EuSi2 (I41/amd): theory against experiment

Lattice constant c. Calculations give 13.71 Å with GGA-PBEsol and 13.7 Å with GGA-PBE. Experiment gives 13.66 Å (α-ThSi2 type) and 13.65 Å (α-ThSi2 type, high-pressure high-temperature synthesised form, X-ray diffraction).

Lattice constant a. Calculations give 4.242 Å with GGA-PBE and 4.14 Å with GGA-PBEsol. Measurements give 4.29 Å (α-ThSi2 type) and 4.304 Å (α-ThSi2 type).

Density. Calculations give 5.606 g/cm³ with GGA-PBE, 5.55 g/cm³ with r²SCAN and 5.885 g/cm³ with GGA-PBEsol. Experiment gives 5.46 g/cm³ (tetragonal).